When Re6OsPd (space group P-6m2, #187) is calculated with r²SCAN, the atomic volume is 15 A^3/atom.
When Ca3TeO6 (calcium orthotellurate) (space group P21/c, #14) is calculated with r²SCAN, the atomic volume is 13 A^3/atom.